DD-PBE0 on HSE06 geometries gives the tin-zinc pair (Sn_In–Zn_In) in cubic In2O3 (charge +1, spin 1/2, on the In site with 6 O at a mean 2.19 Å and the In site with 6 O at a mean 2.19 Å, about C1 symmetry, nucleus: Zn with 4 O at 2.01 to 2.15 Å, part of the defect, 2.63 Å from the atom with the most spin) (remark: a lower, rearranged state exists; the isotropic part lacks core polarization) an isotropic hyperfine coupling constant of ⁶⁷Zn of -18.7 MHz and an axial hyperfine parameter b(⁶⁷Zn) (where A∥ = a + 2b) of 1.29 MHz.
PBE0-D3(BJ)//ωB97X-D3(BJ) gives the gas-phase ligand exchange Cu(dmap)2 + Al(CH3)3 → Cu(dmap)(CH3) + Al(dmap)(CH3)2 (dmap: 1-dimethylamino-2-propoxide) (remark: not checked against measurements) a Δ_rH(298 K) of -67.4 kJ mol⁻¹.
DFT-r2SCAN gives an O atom (bonded to 1 In and 3 Ga; 2.96 Å from the defect) at interstitial H (charge -1; as H on metal; nearest metals In at 1.7 Å, Ga at 1.8 Å, Ga at 2.5 Å, Zn at 3.1 Å and Ga at 3.4 Å) in a-InGaZnO (In:Ga:Zn = 1:2:1) (remark: not checked against measurements; a learned potential made the glass; usually not the lowest form at this charge; includes a lasting rearrangement of the glass; without the cell's charged background, about 0.2 eV higher per unit of positive charge; with the core hole its sign may differ) an initial-state O 1s core-level binding energy shift relative to the O average in the defect-free film of 0.47 eV and an initial-state O 1s core-level binding energy shift relative to the same atom in the defect-free structure of 0.32 eV.
r2SCAN on HSE06 geometries gives Sr on Hf's site in HfZrO4 in Pc (polar orthorhombic phase, Hf and Zr in alternate (001) planes, charge -1, spin 1/2, about C1 symmetry, nucleus: O with 2 Hf at 2.04 to 2.14 Å and 1 Zr at 2.16 Å, 4.56 Å from the atom with the most spin) (remark: this charge is never the stable one) a ¹⁷O quadrupolar coupling constant C_Q of 1.32 MHz and a spin density integrated over the atom's Voronoi cell of 0.023 electrons.
RPBE gives a single Pt adatom on bare RuAl(110) (unreacted with the surface) (remark: the same calculation in r2SCAN+rVV10 missed its lab check) an E_bind vs. free atom (> 0 if bound) of 4.86 eV.
DFT-r2SCAN gives Cl on O's site next to interstitial H in Cu2O in Pn-3m (charge 0, atom: Cl with 5 Cu at 2.19 to 2.77 Å, part of the defect) a ground-state Bader charge of Cl of -0.65 e.
harmonic transition-state theory on rev-vdW-DF2 gives TaI5* dissociation to TaI4* + I* over Si-precovered, Si-terminated TaSi2(10-12) (11.8 adatoms/nm²) (1.53 nm² cell) (remark: this method missed its lab check on clean surfaces' barriers; the saddle has no imaginary mode on a rigid slab; may be too fast, as any rise to the separated fragments isn't counted) a log10 of the reactive sticking coefficient at 300 °C of 0.0.
rev-vdW-DF2 predicts that an ordered monolayer of the alkyne C12H5F17 (Ge-H* + R-C≡CH → Ge-CH=CHR*, R = 1H,1H,2H,2H-perfluorodecyl) on H–Ge(111) (one H on each surface Ge) (3.61 molecules per nm², 2 per cell) (remark: this kind of calculation missed its lab check; such changes were mostly too negative) has a Φ_coated − Φ_uncoated (step in E_vac at zero band bending) of 0.78 eV.